DFT results

HSE06 on r2SCAN geometries run on amorphous InGaZnO4 of low density (5.53 g/cm³), Zn atom (bonded to 4 O; to 5 O without the defect; 2.60 Å from the defect) at interstitial H (charge +1; as a hydroxyl; nearest metals In at 2.5 Å, Zn at 2.6 Å, In at 2.6 Å, Zn at 2.7 Å and Ga at 2.9 Å) (remark: such values missed their lab check; a learned potential made the glass; includes a lasting rearrangement of the glass) finished: quadrupole coupling C_Q of ⁶⁷Zn = 24.9 MHz